{"compound": "InGaAlP3 (11-20)", "space_group": "P3m1, No. 156", "system": "8.0 Å thick", "method": "DFT-PBE", "electron affinity χ [eV]": 4.05}
{"compound": "PbSnS2", "space_group": "P2_1/m, No. 11", "system": "ultrathin sheet, 3 ML", "method": "DFT-HSE06", "remark": "doubtful", "electron affinity χ [eV]": 3.40}